First-principles data

[PET-OMat-S (machine-learned potential)] Co2NiSi6 (P-3m1): volume per atom = 12.9 Å³/atom
[PET-OMat-S (machine-learned potential)] Al5GaN4AsP (P3): volume per atom = 14.0 Å³/atom
[r²SCAN] Hf3Ge2 (P4/mbm), neutral boron interstitial (B_i), 30-atom simulation cell: DOS within ~0.4 eV of E_F = 0.508 states/eV per atom
[PBE] Cu3Al5 (Pmm2), substitutional gallium impurity at the aluminum site (GaAl) (site 3 of 4), doped with 5% gallium: DOS within ~0.4 eV of E_F = 0.328 states/eV per atom
[PBEsol] (010)-oriented CoNiCu surface (Imm2), 7.0 Å thin film: DOS within ~0.2 eV of E_F = 1.226 states/eV per atom, spin polarisation near the Fermi level = -74.36 %, largest atomic spin magnetic moment = 1.822 μ_B
[PW91] (010)-oriented TiGeO4 surface (Cmmm), 12.9 Å thin film (remark: doubtful: it includes the strain energy of another functional's geometry): specific surface energy = 0.73 J/m2
[RPBE] L12 PdAu3 (Pm-3m), neutral antisite gold on the palladium sublattice (AuPd), 32-atom simulation cell: DOS within ~0.4 eV of E_F = 0.329 states/eV per atom
[PBE] CaHfO2F2 (R3m), (11-20) surface, 7.4 Å film: EA = 1.46 eV